According to sX-LDA, cesium gold calcium telluride (CsAuCaTe$_2$) [Cmme] has a calculated smallest direct gap of 2.475 eV.